1. Y₂InN₃ (yttrium indium nitride) [#139]: PBEsol (remark: doubtful) average high-frequency dielectric constant 10.79
2. PtAu intermetallic [#123]: PBE (remark: without LO-TO splitting) highest-frequency Γ mode without LO–TO splitting 166 cm^-1